Q: What does rev-vdW-DF2 give for the reaction MoF6* → MoF5* + F* on Si-terminated Mo3Si(110) precovered with 5.2 I per nm² (1.35 nm² cell)?
A: The Mo-F distance in the transition state (breaking bond) is 3.33 Å, the magnitude of the transition state's imaginary frequency (rigid slab) is 26 cm-1, the net Bader charge on the adsorbate in the transition state is -1.38 e and the zero-point correction to the forward barrier is 0.00 eV.